Compound & Theory & Threshold voltage (Vt) [V] & log₁₀(J$_{gate}$) [A/cm²] & Channel sheet density N$_s$ [10¹²/cm²] & Metal gate EWF [eV] & Ideal work of adhesion [J/m^2] \\
\hline
TiC/2.1 nm HfO$_2$/0.5 nm SiO$_2$ gate stack with 3 N in the O layer & LDA & -0.140 & -2.14 & 15.4 & 4.06 & 7.62 \\
TiN/HfO$_2$ (2.57 nm)/SiO$_2$ (0.4 nm) gate stack with 2 Sc in the cap plane, 3 vacancies in the oxygen plane, 4 vacancies in the contact plane and 1 O in the second plane & PBE & 0.477 & -6.64 & 3.64 & 4.68 & 7.14 \\